| Formula | Space group | System | Theory | Electronic density of states near the Fermi level (within about 0.2 eV) [states/eV per atom] |
|---|---|---|---|---|
| (3 1 1) delta′-LiAl3 surface | Pm-3m, No. 221 | 12.1 Å film | r²SCAN | 0.334 |